Calculated properties

trigonal Y2O2S, (01-11) facet, top layer O, then Y by r2SCAN meta-GGA -> outward displacement of the outermost O atoms relative to the slab centre -0.14 Å
Rb2ZnI4 (P21/m), (001) facet, top layer Rb, then I by r²SCAN+rVV10 -> outward displacement of the outermost Rb atoms relative to the slab centre -0.54 Å
Ba3CaBi2O9 (P-3m1), (10-10) facet, top layer a half layer of O, then BaBiO, 2 O and BaCaO by r2SCAN meta-GGA -> outward displacement of the outermost O atoms relative to the slab centre -0.44 Å
CuCd2(PO4)2 (P-1), (001) facet, top layer O, then O and Cd by r2SCAN meta-GGA -> outward displacement of the outermost O atoms relative to the slab centre 0.01 Å
YbSn3 (Pm-3m), (110) facet, top layer a half layer of Sn, then YbSn by r2SCAN meta-GGA -> outward displacement of the outermost Sn atoms relative to the slab centre -0.23 Å
BaYF5 (C2/c), (110) facet, top layer F, then Ba by r2SCAN meta-GGA -> outward displacement of the outermost F atoms relative to the slab centre -0.19 Å
Au2HfIn (Fm-3m), (110) facet, top layer Au2HfIn, then Au2HfIn by r2SCAN meta-GGA -> outward displacement of the outermost Au atoms relative to the slab centre 0.03 Å, outward displacement of the outermost Hf atoms relative to the slab centre -0.19 Å, outward displacement of the outermost In atoms relative to the slab centre 0.29 Å
Ti2MoSn (P4/mmm), (100) surface, ending in half a plane of MoSn over 2 Ti by r2SCAN meta-GGA -> outward displacement of the outermost Mo atoms relative to the slab centre -0.30 Å, outward displacement of the outermost Sn atoms relative to the slab centre -0.01 Å
CrVO4-type TiPO4, (110) facet, top layer P, then O by r²SCAN+U -> outward displacement of the outermost P atoms relative to the slab centre 0.16 Å
Ba3In2O6 (I4/mmm), (103) facet, top layer Ba, then 2 O by r2SCAN meta-GGA -> outward displacement of the outermost Ba atoms relative to the slab centre -0.14 Å
Ba3HfSn2O9 (P-3m1), (01-12) surface, ending in half a plane of O over BaSnO, 2 O and BaHfO by r2SCAN meta-GGA -> outward displacement of the outermost O atoms relative to the slab centre 0.39 Å
LaAuZn3 (Cmcm), (110) facet, top layer Zn, then 2 Zn by r2SCAN meta-GGA -> outward displacement of the outermost Zn atoms relative to the slab centre -0.16 Å
NbSiSb (P4/nmm), (101) surface, ending in Sb over Si by r2SCAN meta-GGA -> outward displacement of the outermost Sb atoms relative to the slab centre 0.07 Å
LaGaTiO5 (C2/c), (100) facet, top layer O, then O and LaGaTiO by r2SCAN meta-GGA -> outward displacement of the outermost O atoms relative to the slab centre -0.31 Å
ZnTe (P6422), (10-10) surface, ending in half a plane of Zn2Te2 over ZnTe by r²SCAN+rVV10 -> outward displacement of the outermost Te atoms relative to the slab centre 0.12 Å, outward displacement of the outermost Zn atoms relative to the slab centre -0.73 Å
TlCu6S4 (I4/mmm), (103) surface, ending in half a plane of Tl over Cu by r2SCAN meta-GGA -> outward displacement of the outermost Tl atoms relative to the slab centre -0.13 Å
NASICON-type CaTi4(PO4)6, (10-14) facet, top layer O, then Ti2O3, O and PO by r2SCAN meta-GGA -> outward displacement of the outermost O atoms relative to the slab centre 0.00 Å
ScAg4 (I4/m), (121) facet, top layer ScAg4, then ScAg4 by r2SCAN meta-GGA -> outward displacement of the outermost Ag atoms relative to the slab centre 0.00 Å, outward displacement of the outermost Sc atoms relative to the slab centre -0.03 Å
ScNb2Al4 (I4/mmm), (101) facet, top layer a half layer of Sc, then Nb by r2SCAN meta-GGA -> outward displacement of the outermost Sc atoms relative to the slab centre -0.47 Å
Yb2MgSi2 (P4/mbm), (201) facet, top layer Si, then Yb by r2SCAN meta-GGA -> outward displacement of the outermost Si atoms relative to the slab centre -0.04 Å
YWO4 (Cmmm), (010) facet, top layer O, then YWO2 by r²SCAN+U -> outward displacement of the outermost O atoms relative to the slab centre 0.02 Å
Ca2Zn3Ga4Ge (P-4m2), (112) surface, ending in ZnGa over Ca2ZnGa2Ge by r2SCAN meta-GGA -> outward displacement of the outermost Ga atoms relative to the slab centre -0.10 Å, outward displacement of the outermost Zn atoms relative to the slab centre -0.21 Å
cubic Laves phase TaCr2, (110) facet, top layer a half layer of Cr, then TaCr by r2SCAN meta-GGA -> outward displacement of the outermost Cr atoms relative to the slab centre -0.25 Å
SrSnTeO6 (P312), (11-22) facet, top layer O, then O by r2SCAN meta-GGA -> outward displacement of the outermost O atoms relative to the slab centre -0.17 Å
KAuO2 (Pmmm), (010) facet, top layer a half layer of K, then AuO2 by r2SCAN meta-GGA -> outward displacement of the outermost K atoms relative to the slab centre -0.33 Å
KNb3O8 (Cmcm), (010) facet, top layer K, then 2 O by r2SCAN meta-GGA -> outward displacement of the outermost K atoms relative to the slab centre -0.50 Å
Al2(B3O7)(OH) (Pnma), (001) facet, top layer O, then 2 Al by r2SCAN meta-GGA -> outward displacement of the outermost O atoms relative to the slab centre -1.42 Å
Ti2PdC (P63/mmc), (10-10) facet, top layer Pd (out of Ti2Pd), then 2 Ti (out of Ti2Pd) and 2 C by r2SCAN meta-GGA -> outward displacement of the outermost Pd atoms relative to the slab centre -0.31 Å
Pt2PdSn (P4/mmm), (111) facet, top layer Pt2PdSn, then Pt2PdSn by r2SCAN meta-GGA -> outward displacement of the outermost Pt atoms relative to the slab centre -0.07 Å, outward displacement of the outermost Sn atoms relative to the slab centre 0.08 Å, outward displacement of the outermost Pd atoms relative to the slab centre 0.03 Å
Pd4Si (Cmmm), (010) facet, top layer 2 Pd, then Si by r2SCAN meta-GGA -> outward displacement of the outermost Pd atoms relative to the slab centre -0.12 Å
YZnSn (P63/mmc), (10-10) surface, ending in half a plane of Y over ZnSn by r2SCAN meta-GGA -> outward displacement of the outermost Y atoms relative to the slab centre -0.38 Å
PtB (P-3m1), (10-10) surface, ending in PtB over PtB by r2SCAN meta-GGA -> outward displacement of the outermost Pt atoms relative to the slab centre -0.16 Å, outward displacement of the outermost B atoms relative to the slab centre -0.15 Å